Formula, System, Theory, Remark, "Core-level C 1s binding energy (from the Fermi level, calibrated to one measured line) [eV]"
"(2×2)-O/Ru(0001) (0.25 ML, hcp hollow)", "C atom (in C14H17Ru; bonded to 3 H and C) of the adsorbed product of the step Ru(EtCp)2 → C14H17Ru* + H* (Ru(EtCp)2 dissociates at a C-H bond of an ethyl's CH3), areal coverage of 0.99 per square nanometer", RPBE ΔSCF on r2SCAN+rVV10 geometries, "its lab check passed, but had no case like this; the product may have lower forms", 284.44